Simulation summary

| Formula | Space group | Method | Result | lab value |
|---|---|---|---|---|
| Ba$_{2}$N$_{3}$V | Cmce, #64 | r2SCAN | ρ 5.51 g cm⁻³; E$_{hull}$ (compound itself excluded from the hull) -183 meV per atom; E$_{coh}$ per atom 5.15 eV per atom | - |
| CaPd$_{3}$ | Pm$\bar{3}$m, #221 | r2SCAN | ρ 8.73 g cm⁻³; E$_{hull}$ (compound itself excluded from the hull) 47 meV per atom; E$_{coh}$ per atom 4.12 eV per atom; density of states at the Fermi energy 0.72 per eV per atom | - |
| AlBaPt | P4/nmm, #129 | r2SCAN+rVV10 | ρ 7.59 g cm⁻³; E$_{coh}$ per atom 4.89 eV per atom; density of states at the Fermi energy 0.62 per eV per atom | - |
| Ge$_{2}$HfRu$_{5}$V$_{2}$ | R$\bar{3}$m, #166 | r2SCAN | ρ 11.01 g cm⁻³; E$_{hull}$ (compound itself excluded from the hull) 22 meV per atom; E$_{coh}$ per atom 5.98 eV per atom; density of states at the Fermi energy 0.44 per eV per atom | - |
| CoGe$_{3}$Y | I4mm, #107 | r2SCAN | ρ 6.95 g cm⁻³; E$_{hull}$ (compound itself excluded from the hull) 31 meV per atom; E$_{coh}$ per atom 4.57 eV per atom; density of states at the Fermi energy 0.30 per eV per atom | - |
| BaIr6B2 | P4/mmm | PBE | ρ 14.88 g cm⁻³; E$_{hull}$ (compound itself excluded from the hull) 131 meV per atom; E$_{coh}$ per atom 6.64 eV per atom; density of states at the Fermi energy 0.83 per eV per atom | - |
| rucklidgeite (Bi$_{2}$PbTe$_{4}$) | - | vdW-DF3-opt2 | ρ 7.86 g cm⁻³; E$_{hull}$ (compound itself excluded from the hull) -9 meV per atom | density = 7.93 g/cm³ (trigonal, X-ray density) |
| CaLaSi$_{2}$ | Amm2, #38 | r2SCAN | ρ 3.95 g cm⁻³; E$_{hull}$ (compound itself excluded from the hull) 26 meV per atom; E$_{coh}$ per atom 4.54 eV per atom; density of states at the Fermi energy 0.65 per eV per atom | - |
| BaHgO$_{2}$ | R$\bar{3}$m, #166 | r2SCAN | ρ 6.44 g cm⁻³; E$_{hull}$ (compound itself excluded from the hull) -173 meV per atom; E$_{coh}$ per atom 3.81 eV per atom | - |
| OSeSn$_{2}$ | Pnma, #62 | r2SCAN | ρ 5.92 g cm⁻³; E$_{hull}$ (compound itself excluded from the hull) 84 meV per atom; E$_{coh}$ per atom 3.79 eV per atom | - |
| Pd$_{5}$Rb | P6/mmm, #191 | PBE | ρ 8.65 g cm⁻³; E$_{hull}$ (compound itself excluded from the hull) 113 meV per atom; E$_{coh}$ per atom 3.11 eV per atom; density of states at the Fermi energy 1.02 per eV per atom | - |
| Ga$_{4}$KPt$_{4}$ | I4/m, #87 | r2SCAN+rVV10 | ρ 10.36 g cm⁻³; E$_{coh}$ per atom 4.70 eV per atom; density of states at the Fermi energy 0.416 per eV per atom | - |
| F$_{8}$HfPb | P4/mmm, #123 | r2SCAN+rVV10 | ρ 6.64 g cm⁻³; E$_{hull}$ (compound itself excluded from the hull) 103 meV per atom; E$_{coh}$ per atom 4.70 eV per atom | - |
| Ni5CuGe2 | P4/mmm | r2SCAN | ρ 9.31 g cm⁻³; E$_{hull}$ (compound itself excluded from the hull) 28 meV per atom; E$_{coh}$ per atom 4.56 eV per atom; density of states at the Fermi energy 0.46 per eV per atom | - |
| ilmenite-type CdGeO$_{3}$ | - | r2SCAN | ρ 6.83 g cm⁻³; E$_{hull}$ (compound itself excluded from the hull) 12 meV per atom; E$_{coh}$ per atom 4.33 eV per atom | CdGeO3 (diopside type, C2/c): density = 5.7 g/cm³ (direct density measurement) |
| NaIrS2 | R-3m | r2SCAN+rVV10 | ρ 6.63 g cm⁻³; E$_{hull}$ (compound itself excluded from the hull) 14 meV per atom; E$_{coh}$ per atom 4.56 eV per atom | - |
| Mn18Al24Pb5 | P4/mmm | r2SCAN | ρ 5.92 g cm⁻³; E$_{hull}$ (compound itself excluded from the hull) 33 meV per atom; E$_{coh}$ per atom 3.61 eV per atom; density of states at the Fermi energy 0.42 per eV per atom | - |
| CeO$_{4}$Sr$_{2}$ | Pbam, #55 | r2SCAN | ρ 5.51 g cm⁻³; E$_{hull}$ (compound itself excluded from the hull) -36 meV per atom; E$_{coh}$ per atom 6.04 eV per atom | - |
| CsMgPO4·6H2O | F-43m | r2SCAN | ρ 2.38 g cm⁻³; E$_{hull}$ (compound itself excluded from the hull) -16 meV per atom; E$_{coh}$ per atom 4.02 eV per atom | CsMgPO4(H2O)6 (phase not stated): density = 2.43 g/cm³ (298.55 K) |
| Ac$_{3}$Mg$_{2}$NbO$_{9}$ | P$\bar{3}$c1, #165 | r2SCAN | ρ 8.11 g cm⁻³; E$_{hull}$ (compound itself excluded from the hull) -23 meV per atom; E$_{coh}$ per atom 6.47 eV per atom | - |
| Sm2Cu3Sn6 | I4mm | r2SCAN | ρ 7.95 g cm⁻³; E$_{hull}$ (compound itself excluded from the hull) 8 meV per atom; density of states at the Fermi energy 0.31 per eV per atom | - |
| Tl3SeBr | Cmc21 | r2SCAN | ρ 7.18 g cm⁻³; E$_{hull}$ (compound itself excluded from the hull) 73 meV per atom; E$_{coh}$ per atom 2.62 eV per atom | - |
| ClGaTe | Pnnm, #58 | r2SCAN+rVV10 | ρ 4.49 g cm⁻³; E$_{hull}$ (compound itself excluded from the hull) -53 meV per atom; E$_{coh}$ per atom 3.16 eV per atom | ClGaTe (phase not stated): density = 4.17 g/cm³ |
| O$_{11}$Sb$_{2}$Sr$_{6}$ | P1, #1 | r2SCAN | ρ 5.13 g cm⁻³; E$_{hull}$ (compound itself excluded from the hull) 38 meV per atom; E$_{coh}$ per atom 5.10 eV per atom | - |
| SnTeZr | P4/nmm, #129 | r2SCAN | ρ 7.61 g cm⁻³; E$_{coh}$ per atom 4.52 eV per atom; density of states at the Fermi energy 0.221 per eV per atom | density = 7.826 g/cm³ (tetragonal, calculated from X-ray cell) |
| hP6-B$_{2}$W | - | r2SCAN | ρ 11.91 g cm⁻³; E$_{hull}$ (compound itself excluded from the hull) -37 meV per atom; density of states at the Fermi energy 0.10 per eV per atom | B2W (hexagonal): density = 12.75 g/cm³ |
| BeLu$_{2}$O$_{4}$ | Pnma, #62 | r2SCAN | ρ 8.14 g cm⁻³; E$_{hull}$ (compound itself excluded from the hull) 42 meV per atom; E$_{coh}$ per atom 6.97 eV per atom | - |
| Rh5Cu3 | R-3m | r2SCAN | ρ 11.24 g cm⁻³; E$_{coh}$ per atom 4.81 eV per atom; density of states at the Fermi energy 0.888 per eV per atom | - |
| orthorhombic F$_{3}$Sm | - | r2SCAN | ρ 6.74 g cm⁻³; E$_{hull}$ (compound itself excluded from the hull) -1066 meV per atom | density = 6.64 g/cm³ (YF3 type, after shock compression) |
| LuRuTa$_{8}$ | P4/nmm, #129 | r2SCAN | ρ 15.48 g cm⁻³; E$_{hull}$ (compound itself excluded from the hull) 33 meV per atom; E$_{coh}$ per atom 7.54 eV per atom; density of states at the Fermi energy 1.05 per eV per atom | - |
| Ga$_{2}$NiPt | Fm$\bar{3}$m, #225 | r2SCAN | ρ 12.07 g cm⁻³; E$_{hull}$ (compound itself excluded from the hull) 135 meV per atom; E$_{coh}$ per atom 4.42 eV per atom; density of states at the Fermi energy 0.43 per eV per atom | - |
| CuGa$_{3}$Lu | I$\bar{4}$m2, #119 | r2SCAN | ρ 8.74 g cm⁻³; E$_{hull}$ (compound itself excluded from the hull) 13 meV per atom; E$_{coh}$ per atom 3.78 eV per atom; density of states at the Fermi energy 0.17 per eV per atom | - |